First-principles data

We ran ωB97M-V//r2SCAN+rVV10 on the reaction O-[C3H9Si]* + Ru(EtCp)(NC4H4) → O-Ru(NC4H4)* + [C3H9Si]EtCp (Ru(EtCp)(NC4H4) = (ethylcyclopentadienyl)(pyrrolyl)ruthenium) at a full inhibitor layer of (dimethylamino)trimethylsilane (bound by SiMe3(NMe2) + H* → SiC3H9* + C2H7N; 2.8 per nm²), less one molecule per cell, on a-SiO2 with an OH site density of 4.1 sites/nm² (surface cell area 1.45 nm²) (remark: not checked against measurements; one patch of a glass that a learned potential made; the slab has a lower form) and found that its final-state energy with products adsorbed, relative to reactants at infinite separation is 2.71 eV and its reaction energy between isolated reactants and isolated products is 3.72 eV.